First-principles data

Within r2SCAN meta-GGA, CaMgPd (Pnma) is found to have a formation energy of -0.60 eV per atom. Within r2SCAN+rVV10, Ba3Zr2S7 (Cmmm) is found to have a formation energy of -2.13 eV per atom. Within r2SCAN meta-GGA, NaLaTi2O6 (R3) is found to have a formation energy of -3.31 eV per atom. Na4UPu3Se8 (R-3m) was studied in r2SCAN+rVV10, where its formation energy equals -1.72 eV per atom. Within r2SCAN meta-GGA, Zr3Nb2Sn3 (P63/mcm) is found to have a formation energy of -0.51 eV per atom. Within r2SCAN meta-GGA, BaCaP4O12 (P21/c) is found to have a formation energy of -2.73 eV per atom. La3Rh4Ga2 (C2/m) was studied in r2SCAN meta-GGA, where its formation energy equals -0.83 eV per atom. Within r2SCAN+rVV10, Nb2Se3 (P3m1) is found to have a formation energy of -0.95 eV per atom.